Computed values

## ordered Hf₀.₂₅Zr₀.₂₅Ti₀.₅NiSi (Cm), +0.8% strain applied along the [100] axis
PET-OMAD-S (machine-learned potential) results
remark: doubtful: it relaxed to a cell whose proportions differ from the given one's by over 8%
strain energy E_s: 2.450 meV/atom
axial stress under uniaxial loading (tensile positive): 0.091 GPa

## Mg₂RuH₆ (Fm3̄m), uniaxial [111] strain of +2%, laterally clamped
MACE-MPA-0 (machine-learned potential) results
strain energy E_s: 1.598 meV/atom
axial stress under uniaxial loading (tensile positive): 3.066 GPa

## Mo2Ga2C (P63/mmc), -0.8% uniaxial strain along [0001]
SevenNet-l3i5 (machine-learned potential) results
strain energy E_s: 0.539 meV/atom
axial stress under uniaxial loading (tensile positive): -1.458 GPa

## Sc5Pt4Li (P4/mmm), -2.4% biaxial strain in the (001) plane
PBEsol results
remark: doubtful
strain energy E_s: 11.63 meV/atom

## RhSn₂ (Cmce), -1% strain applied along the [100] axis
HSE12 results
strain energy E_s: 1.158 meV/atom
axial stress under uniaxial loading (tensile positive): -1.603 GPa

## SrAgAl₃Ga₃ (P4mm), biaxial ε_∥ = -1%, (100) plane
HSE06 results
strain energy E_s: 1.475 meV/atom
mean in-plane stress (negative in compression): -1.142 GPa

## CsY₅S₈ (C2/m), ε_biax = -3.6% in the (001) plane, all other strains zero
r2SCAN results
strain energy E_s: 29.47 meV/atom
mean in-plane stress (negative in compression): -5.039 GPa

## Hg2Cd3Se4Te (Imm2), -2% biaxial strain in the (100) plane
r2SCAN results
strain energy E_s: 5.787 meV/atom
mean in-plane stress (negative in compression): -1.436 GPa

## zincblende mercury sulfide, -3.6% strain applied along the [111] axis
r2SCAN-L results
strain energy E_s: 5.584 meV/atom
axial stress under uniaxial loading (tensile positive): -1.765 GPa

## Co₂Al₅ (P6₃/mmc), biaxial ε_∥ = +0.8%, (112̄0) plane
SevenNet-0 (machine-learned potential) results
strain energy E_s: 0.719 meV/atom
mean in-plane stress (negative in compression): 1.035 GPa

## Fe2CoNiGe8 (Immm), +0.8% biaxial strain in the (010) plane
SevenNet-0 (machine-learned potential) results
strain energy E_s: 1.291 meV/atom
mean in-plane stress (negative in compression): 1.490 GPa

## NiPtAg₄Cu₁₀ (Pm), -1.5% strain applied along the [001] axis
SevenNet-l3i5 (machine-learned potential) results
strain energy E_s: 1.483 meV/atom
axial stress under uniaxial loading (tensile positive): -2.317 GPa

## CrCu₂ZnN (P4/mmm), biaxial ε_∥ = -4.5%, (001) plane
LDA results
strain energy E_s: 54.34 meV/atom
mean in-plane stress (negative in compression): -19.88 GPa

## CuInTe₂ (copper indium telluride) (Pmn2₁), biaxial ε_∥ = +3%, (001) plane
r2SCAN results
strain energy E_s: 8.980 meV/atom
mean in-plane stress (negative in compression): 1.517 GPa

## Ir₃Al (I4/mcm), ε_biax = +2% in the (001) plane, all other strains zero
PET-MAD-S 1.6 (machine-learned potential) results
strain energy E_s: 19.95 meV/atom
mean in-plane stress (negative in compression): 10.85 GPa

## AgPS (Pnma), +3% shear strain between [010] and [100]
WC results
strain energy E_s: -0.124 meV/atom
τ_shear: -0.023 GPa

## C2N2 (Pbca), +2% biaxial strain in the (001) plane, other dimensions held
PET-OMat-S+D3(BJ) (machine-learned potential) results
strain energy E_s: 0.599 meV/atom
mean in-plane stress (negative in compression): 0.194 GPa

## Ag (silver), biaxial ε_∥ = +1.5%, (111) plane
r2SCAN results
remark: doubtful: the k-mesh, or the interpolation on it, may be too coarse
strain energy E_s: 3.564 meV/atom
mean in-plane stress (negative in compression): 2.347 GPa

## Ag₄Cu₃Al (I4/mmm), uniaxial [001] strain of +3.6%, laterally clamped
SevenNet-0 (machine-learned potential) results
strain energy E_s: 6.922 meV/atom
axial stress under uniaxial loading (tensile positive): 3.932 GPa

## BaZrPbO₅ (C2/c), biaxial ε_∥ = +0.5%, (100) plane
MACE-MPA-0 (machine-learned potential) results
strain energy E_s: 0.478 meV/atom
mean in-plane stress (negative in compression): 0.874 GPa

## HfZrO4 (I41/a), +1% biaxial strain in the (001) plane, other dimensions held
PBEsol results
strain energy E_s: 3.785 meV/atom
mean in-plane stress (negative in compression): 5.927 GPa

## Si (silicon) (Ia3̄), -1.5% strain applied along the [110] axis
LDA results
strain energy E_s: 2.082 meV/atom
axial stress under uniaxial loading (tensile positive): -2.509 GPa

## Cu2CdGeSe2Te2 (C2), -2.4% biaxial strain in the (010) plane
r2SCAN results
strain energy E_s: 6.436 meV/atom
mean in-plane stress (negative in compression): -1.653 GPa

## AgAuGa2Se4 (I-4), +1.5% uniaxial strain along [100]
SG4 results
strain energy E_s: 0.558 meV/atom
axial stress under uniaxial loading (tensile positive): 0.516 GPa